When Zn2MnPI3 (Pmm2) is calculated with a learned potential, on a structure that the potential relaxed and DFT didn't, the volume of the MLFF-optimized structure without DFT optimization is 29.49 A^3/atom, the energy of formation ΔE<sub>f</sub> from a machine-learned interatomic potential at the geometry optimized with that potential rather than DFT is -0.570 eV atom⁻¹ and the energy relative to competing phases from a machine-learning potential, on a geometry optimized with the potential but not with DFT is 75 meV/atom.

We ran a learned potential, on a structure that the potential relaxed and DFT didn't on the lithium strontium vanadium nitride Li<sub>2</sub>SrVN<sub>3</sub> (C2/m) and found that its volume of the MLFF-optimized structure without DFT optimization is 13.62 A^3/atom, its energy of formation ΔE<sub>f</sub> from a machine-learned interatomic potential at the geometry optimized with that potential rather than DFT is -0.889 eV atom⁻¹ and its energy relative to competing phases from a machine-learning potential, on a geometry optimized with the potential but not with DFT is 110 meV/atom.

When Cs<sub>3</sub>AsS<sub>3</sub> (P2<sub>1</sub>/c) is calculated with a learned potential, on a structure that the potential relaxed and DFT didn't, the volume of the MLFF-optimized structure without DFT optimization is 36.12 A^3/atom, the energy of formation ΔE<sub>f</sub> from a machine-learned interatomic potential at the geometry optimized with that potential rather than DFT is -1.104 eV atom⁻¹ and the energy relative to competing phases from a machine-learning potential, on a geometry optimized with the potential but not with DFT is 32 meV/atom.

We ran a learned potential, on a structure that the potential relaxed and DFT didn't on Ba<sub>2</sub>Ge<sub>5</sub>S<sub>12</sub> (P1) and found that its volume of the MLFF-optimized structure without DFT optimization is 23.45 A^3/atom, its energy of formation ΔE<sub>f</sub> from a machine-learned interatomic potential at the geometry optimized with that potential rather than DFT is -0.879 eV atom⁻¹ and its energy relative to competing phases from a machine-learning potential, on a geometry optimized with the potential but not with DFT is 60 meV/atom.

We ran a learned potential, on a structure that the potential relaxed and DFT didn't on the sodium zinc nickel oxide Na<sub>2</sub>Zn<sub>2</sub>Ni<sub>3</sub>O<sub>9</sub> (C2/m) and found that its volume of the MLFF-optimized structure without DFT optimization is 10.47 A^3/atom, its energy of formation ΔE<sub>f</sub> from a machine-learned interatomic potential at the geometry optimized with that potential rather than DFT is -1.247 eV atom⁻¹ and its energy relative to competing phases from a machine-learning potential, on a geometry optimized with the potential but not with DFT is 94 meV/atom.

We ran a learned potential, on a structure that the potential relaxed and DFT didn't on NaRhGe<sub>2</sub>O<sub>6</sub> (R3) and found that its volume of the MLFF-optimized structure without DFT optimization is 9.93 A^3/atom, its energy of formation ΔE<sub>f</sub> from a machine-learned interatomic potential at the geometry optimized with that potential rather than DFT is -1.665 eV atom⁻¹ and its energy relative to competing phases from a machine-learning potential, on a geometry optimized with the potential but not with DFT is 96 meV/atom.

We ran a learned potential, on a structure that the potential relaxed and DFT didn't on the cesium thallium aluminum fluoride Cs<sub>2</sub>Tl<sub>2</sub>Al<sub>3</sub>F<sub>13</sub> (P2/m) and found that its volume of the MLFF-optimized structure without DFT optimization is 16.65 A^3/atom, its energy of formation ΔE<sub>f</sub> from a machine-learned interatomic potential at the geometry optimized with that potential rather than DFT is -3.339 eV atom⁻¹ and its energy relative to competing phases from a machine-learning potential, on a geometry optimized with the potential but not with DFT is 27 meV/atom.

We ran a learned potential, on a structure that the potential relaxed and DFT didn't on the potassium thallium sulfide KTl<sub>5</sub>S<sub>3</sub> (Cm) and found that its volume of the MLFF-optimized structure without DFT optimization is 29.59 A^3/atom, its energy of formation ΔE<sub>f</sub> from a machine-learned interatomic potential at the geometry optimized with that potential rather than DFT is -0.462 eV atom⁻¹ and its energy relative to competing phases from a machine-learning potential, on a geometry optimized with the potential but not with DFT is 23 meV/atom.

When LaNH<sub>2</sub>Te (Pnma) is calculated with a learned potential, on a structure that the potential relaxed and DFT didn't, the volume of the MLFF-optimized structure without DFT optimization is 18.68 A^3/atom, the energy of formation ΔE<sub>f</sub> from a machine-learned interatomic potential at the geometry optimized with that potential rather than DFT is -1.015 eV atom⁻¹ and the energy relative to competing phases from a machine-learning potential, on a geometry optimized with the potential but not with DFT is 1 meV/atom.

When WOF3 (I4mm) is calculated with a learned potential, on a structure that the potential relaxed and DFT didn't, the volume of the MLFF-optimized structure without DFT optimization is 12.61 A^3/atom, the energy of formation ΔE<sub>f</sub> from a machine-learned interatomic potential at the geometry optimized with that potential rather than DFT is -2.324 eV atom⁻¹ and the energy relative to competing phases from a machine-learning potential, on a geometry optimized with the potential but not with DFT is 172 meV/atom.

When NiMnSO<sub>5</sub> (C2/c) is calculated with a learned potential, on a structure that the potential relaxed and DFT didn't, the volume of the MLFF-optimized structure without DFT optimization is 11.36 A^3/atom, the energy of formation ΔE<sub>f</sub> from a machine-learned interatomic potential at the geometry optimized with that potential rather than DFT is -1.641 eV atom⁻¹ and the energy relative to competing phases from a machine-learning potential, on a geometry optimized with the potential but not with DFT is 90 meV/atom.

When the thallium silver fluoride TlAgF<sub>6</sub> (P-1) is calculated with a learned potential, on a structure that the potential relaxed and DFT didn't, the volume of the MLFF-optimized structure without DFT optimization is 14.70 A^3/atom, the energy of formation ΔE<sub>f</sub> from a machine-learned interatomic potential at the geometry optimized with that potential rather than DFT is -1.349 eV atom⁻¹ and the energy relative to competing phases from a machine-learning potential, on a geometry optimized with the potential but not with DFT is 36 meV/atom.